Computed values

* GaN, F interstitial neighboring the F interstitial, lowest-energy structure taken separately for each charge: DFT (r2SCAN) (remark: not checked against measurements) transition level above valence band (-1/-2) 1.61 eV, pressure coefficient of the transition level's height above the valence band (-1/-2) 8 meV/GPa, pressure coefficient of the transition level's depth below the conduction band (-1/-2) 28 meV/GPa
* C (space group No. 227), under (110)[1-10] shear, all other stress components relaxed: DFT (r2SCAN) shear modulus (at small strain) 498 GPa
* Hf0.5Zr0.5O2 (orthorhombic, (100) orientation) on SiO2 (amorphous), Si atom (bonded to 4 O at 1.58 to 1.61 Å; 5.9 Å into the amorphous SiO2 from the interface) in a stack: hybrid DFT (HSE06) (remark: one small model of the interface; the alloy is an ordered stand-in) intrinsic-atomic-orbital (IAO) charge of Si (ground state) 1.87 e
* beta-Si3N4 (space group P63/m), 6h N site: DFT (PBEsol) on-site force constant of N (softest direction) 7.8 eV/Å², on-site force constant of N (intermediate direction) 33.8 eV/Å², on-site force constant of N (stiffest direction) 39.6 eV/Å²
* gas-phase dissociative electron attachment e⁻ + Se(OH)(OiPr) → Se(OH) + OiPr⁻: ωB97M-V//ωB97X-D3(BJ) (remark: not checked against measurements) thermochemical threshold energy at 0 K 0.73 eV
* the aqueous cleavage of the Si-O bond of Si(OH)3-OH by HF with HCl, 3 further explicit waters, etchant at 1 mol/L, its parts already together, associative path: ωB97M-V/SMD//B3LYP-D4 (remark: this method missed its lab check) Gibbs energy of the reactant complex relative to the separated reactants (25 °C) 11.8 kJ/mol, Gibbs energy of the first transition state relative to the separated reactants (Si-F forms and H transfer, 25 °C) 55.8 kJ/mol, Gibbs energy of the first intermediate relative to the separated reactants (adduct, 25 °C) 33.0 kJ/mol, Gibbs energy of the second transition state relative to the separated reactants (2 H transfers, 25 °C) 41.0 kJ/mol, Gibbs energy of the second intermediate relative to the separated reactants (adduct, 25 °C) 14.1 kJ/mol, Gibbs energy of the third intermediate relative to the separated reactants (adduct, 25 °C) 11.3 kJ/mol
* ZrSi (space group No. 63), randomly distributed substitutional Zr on Si sites, defect-to-lattice-site ratio 6.2:100, corresponding to 12% of the silicon positions: DFT (PBEsol) density of states at the Fermi level 0.53 states/(eV atom)
* hydroxylated monoclinic HfO2(-111), with 2.3 terminal OH and 2.3 bridging OH per nm², band of the antisymmetric C-H stretch of CH3 bonded to Si (mixed with the antisymmetric C-H stretch of CH3 bonded to N; 5 modes per cell) at the reacting site after the step O-H* + SiMe2(NMe2)2 → O-SiMe2(NMe2)* + HNMe2, 1.3 nm² cell: DFT (PBEsol) (remark: the product may have lower forms) mean length of the stretching bonds 1.105 Å